First-principles data

compound, symmetry, system, theory, result
HfPtPd2, P4/mmm, "Cu-for-Pd substitution, 25% Cu", DFT (LDA), average DOS within approximately ±0.4 eV of the Fermi level 0.712 states/eV per atom
BaCaCuAl, R3m, "Ni substituting for Al, 1 in 7", DFT (LDA), average DOS within approximately ±0.4 eV of the Fermi level 0.808 states/eV per atom
Pt2Cu3, Pm, "neutral Pt vacancy (site 1 of 4), 30-atom cell", DFT (r2SCAN), average DOS within approximately ±0.4 eV of the Fermi level 0.510 states/eV per atom
HfNiGa, P-62m, "Li substituting for Ga, 1 in 9", DFT (r2SCAN), average DOS within approximately ±0.4 eV of the Fermi level 0.437 states/eV per atom
Au (gold), C2/m, "(100) surface, 8.9 Å film", rMS-RPBEl, average DOS within approximately ±0.4 eV of the Fermi level 0.312 states/eV per atom
TaNbCN, P3m1, "P-for-C substitution, 1 in 9", DFT-PBEsol, average DOS within approximately ±0.4 eV of the Fermi level 0.501 states/eV per atom
Nb2Mn3Al, P63/mmc, "Zr-for-Nb substitution, 1 in 12", hybrid DFT (HSE06), average DOS within approximately ±0.4 eV of the Fermi level 0.551 states/eV per atom; spin polarization near the Fermi level 6.25 %; total spin magnetic moment of the cell 50.98 Bohr magnetons; maximum local spin moment 3.941 Bohr magnetons
Mn2FeInN, P4/mmm, "neutral Fe-on-In antisite defect, 30-atom cell", DFT (r2SCAN), average DOS within approximately ±0.4 eV of the Fermi level 0.463 states/eV per atom; spin polarization near the Fermi level -38.54 %; total spin magnetic moment of the cell 57.26 Bohr magnetons; maximum local spin moment 3.320 Bohr magnetons
Ti4O5, I4/m, -, rMS-RPBEl, average DOS within approximately ±0.4 eV of the Fermi level 0.477 states/eV per atom
ordered NbAs0.125P0.875, Amm2, "C-for-P substitution (site 3 of 5), 1 in 14", r2SCAN+SOC, average DOS within approximately ±0.4 eV of the Fermi level 0.329 states/eV per atom
MgAg5Zn2, I4/mcm, "neutral Zn-on-Mg antisite, 32-atom cell", r2SCAN+SOC, average DOS within approximately ±0.4 eV of the Fermi level 0.259 states/eV per atom
Ni5Si2, Cccm, "neutral Ni vacancy (13-fold site), 28-atom cell", r2SCAN+rVV10, average DOS within approximately ±0.4 eV of the Fermi level 0.556 states/eV per atom
BaRuIn3, R-3m, "Ag-for-Ru substitution, 1 in 7", hybrid DFT (HSE06), average DOS within approximately ±0.4 eV of the Fermi level 0.385 states/eV per atom
CaCu2In, Pmma, "neutral interstitial O atom, 32-atom cell", HSE12s, average DOS within approximately ±0.4 eV of the Fermi level 0.303 states/eV per atom
TiPd6Bi, P4/mmm, "neutral Bi vacancy, 32-atom cell", DFT (r2SCAN), average DOS within approximately ±0.4 eV of the Fermi level 0.487 states/eV per atom
TiHf5NbC7, Cm, "N-for-C substitution (site 2 of 7), 1 in 21", r2SCAN+SOC, average DOS within approximately ±0.4 eV of the Fermi level 0.187 states/eV per atom